At the r²SCAN+rVV10 level, the (1 0 0) surface of Cs₂NaSbCl₆ double perovskite [Fm-3m] shows a surface energy of 0.24 J/m².
According to r2SCAN, Tb2Mg [I4/mmm] (remark: 4f moments left out) has a net magnetization of 0.27 Bohr magnetons per atom.
At the r²SCAN+rVV10 level, the (2 1 0) surface of Ag₂Ga₂Te₃Se [C2] shows a surface energy of 0.45 J/m².
According to HSE06, Ba₃Sb₂P [P-62m] has a mean atomic volume of 39.6 A^3/atom.
According to r²SCAN, initial state alone, Li2Mn3P9O28 [P-1] (element: P) has an average phosphorus 2p3/2 XPS binding energy (initial-state estimate) of 130.43 eV and an initial-state ΔE_B of P 2p3/2 (max − min over sites) of 3.08 eV.
At the PBEsol level, barium chromium niobium oxide (Ba₂CrNbO₆) [P6₃/mmc] (temperature: 300) shows a relative contribution of four-phonon processes to the scattering of heat-carrying modes at 300 K, from the Boltzmann transport equation with the PBEsol functional of 4.5 % and a phonon mean free path at 50% cumulative lattice thermal conductivity at 300 K (BTE, PBEsol) of 73.1 nm.
At the Boltzmann equation in r²SCAN level, SrGa2O4 [P63] shows a r2SCAN average phonon linewidth-to-frequency ratio at 300 K of 11.4 %.
At the r2SCAN level, OsAl₂ intermetallic [I4/mmm] shows an a-axis lattice thermal conductivity at 300 K (r2SCAN, phonon BTE) of 23.37 W/mK, a component of the lattice thermal conductivity tensor along b at 300 K (DFT-r2SCAN, BTE) of 23.37 W/mK, a r2SCAN BTE lattice thermal conductivity along c at 300 K of 22.79 W/mK, a Λ_50 at 300 K (phonon BTE, r2SCAN) of 67.0 nm, a directionally averaged lattice thermal conductivity κ_l at 300 K for a monoisotopic composition (Peierls–Boltzmann equation, r2SCAN) of 23.56 W/mK and a Γ_4ph/Γ_total of heat-carrying phonons at 300 K (r2SCAN, BTE) of 3.0 %.
At the r2SCAN level, Na2MgGeO4 [Pc] shows a calculated density of 3.23 g/cm^3, an E_hull (compound itself excluded from the hull) of -4 meV per atom and an E_coh per atom of 4.59 eV per atom.
According to Boltzmann equation in r²SCAN, with Er's mass set to 88.9, strontium erbium bismuth oxide (Sr₂ErBiO₆) [P2₁/c] (temperature: 300, mass of: Er, mass: 88.9) has an average lattice thermal conductivity at 300 K (BTE, r2SCAN) with the atomic mass of one element changed of 3.83 W/mK, a maximum directional κ_L at 300 K from the r2SCAN phonon Boltzmann transport equation with one element's mass modified of 4.13 W/mK, a minimum over directions of the lattice thermal conductivity κ_l at 300 K from r2SCAN Boltzmann transport with mass substitution on one element of 3.55 W/mK, a κ_lat anisotropy ratio (max/min) at 300 K from the r2SCAN phonon BTE with mass substitution on a single element of 1.17, an isotopically pure average lattice thermal conductivity at 300 K (r2SCAN, BTE, one element's mass changed) of 3.83 W/mK and an average frequency-normalised phonon broadening at 300 K from Boltzmann transport in r2SCAN with a modified mass for one element of 2.80 %.
According to r2SCAN, Ag₂GaBSe₄ [I-4] has a calculated density of 5.78 g/cm^3, an E_hull (compound itself excluded from the hull) of 29 meV per atom and an E_coh per atom of 3.44 eV per atom.
At the r2SCAN level, LaIrO3 [Pnma] shows an a-axis lattice thermal conductivity at 300 K (r2SCAN, phonon BTE) of 7.50 W/mK, a component of the lattice thermal conductivity tensor along b at 300 K (DFT-r2SCAN, BTE) of 6.00 W/mK, a r2SCAN BTE lattice thermal conductivity along c at 300 K of 6.44 W/mK, a Λ_50 at 300 K (phonon BTE, r2SCAN) of 25.9 nm, a directionally averaged lattice thermal conductivity κ_l at 300 K for a monoisotopic composition (Peierls–Boltzmann equation, r2SCAN) of 6.68 W/mK and a Γ_4ph/Γ_total of heat-carrying phonons at 300 K (r2SCAN, BTE) of 5.7 %.